With PBE0@PBE, we obtain for a 2D slab of monoclinic SnGeS2Se2 in Pm (3-layer) (remark: doubtful) a conduction band minimum below the vacuum level of 5.0 eV.